Computed values

Ru2Ir2Co intermetallic [R3m], (11-20) surface plane, 9.3 Å film
functional: PBEsol
average DOS within approximately ±0.2 eV of the Fermi level: 1.326 states/eV per atom
spin polarisation of the electronic states near the Fermi level: -6.58 %
maximum local spin moment: 1.688 μB

CrMn2Ni intermetallic [Fm-3m], (1 1 0) surface plane, 6.0 Å film
functional: PBEsol
remark: doubtful
average DOS within approximately ±0.2 eV of the Fermi level: 0.738 states/eV per atom
spin polarisation of the electronic states near the Fermi level: -12.45 %
maximum local spin moment: 3.126 μB

wurtzite-kesterite copper zinc silicon sulfide, Pb-on-Cu substitution (site 2 of 2), 1 in 8
functional: N12
remark: doubtful: it includes the strain energy of another functional's geometry
energy of substitution: 2.61 eV

ScZn2Ga [P4/mmm], In substituting for Ga, 1 in 8
functional: r²SCAN+SOC
average DOS within approximately ±0.4 eV of the Fermi level: 0.510 states/eV per atom

Ga2 Ge1 Mg1 O6 [C2/c], (1 1 0) surface plane, 12.9 Å film
functional: HSEsol
theoretical Eg^dir: 4.048 eV

Sn3CuAg2 intermetallic [R-3c]
functional: r2SCAN
atomic volume: 21.7 A^3/atom

Cd1 N2 Si1 [Pna21], (0 1 0) surface plane, 6.7 Å film
functional: HSE06
surface energy: 1.80 J m-2

Ni8Ge (nickel germanide) [I4/mmm], neutral Ni monovacancy (next to 2 Ge and 10 Ni), 27-atom cell
functional: BEEF-vdW
average DOS within approximately ±0.4 eV of the Fermi level: 1.414 states/eV per atom
maximum local spin moment: 0.411 μB

PdCuAl2 intermetallic [P4/mmm], Co-on-Cu substitution, 1 in 8
functional: r2SCAN
cell parameter a: 4.221 angstrom
c: 3.033 angstrom
average distance from the dopant site to its 8 nearest neighbors: 2.536 angstrom
per-atom volume change ΔV/V0: -0.697 %

211 MAX phase Nb2AlC, Sb-on-Nb substitution, 1 in 16
functional: r2SCAN
energy of substitution: 4.94 eV

Ta3VPd4 [I4mm]
functional: PBEsol
average DOS within approximately ±0.4 eV of the Fermi level: 0.763 states/eV per atom
mixing energy relative to TaPd and VPd in the P4/nmm structure: 19.80 meV/atom

FeCo2Ga intermetallic [P4/mmm], neutral Ga monovacancy, 32-atom cell, from the pure elements
functional: PBEsol
defect formation enthalpy ΔHf: 3.00 eV

ordered Ta0.2Nb1.8C [P3m1], B-on-C substitution (site 2 of 5), 6.67% B
functional: r2SCAN
average DOS within approximately ±0.4 eV of the Fermi level: 0.432 states/eV per atom

UBi2O6 [P-3m1], (11-20) surface, 7.7 Å film
functional: PBEsol
conduction band minimum below the vacuum level: 3.80 eV

dihafnium silicide [I4/mcm], Cu-on-Hf substitution, 1 in 16
functional: HSEsol
average DOS within approximately ±0.4 eV of the Fermi level: 0.437 states/eV per atom

Mg4Pt5Al [P4/mmm]
functional: BEEF-vdW
average DOS within approximately ±0.4 eV of the Fermi level: 0.248 states/eV per atom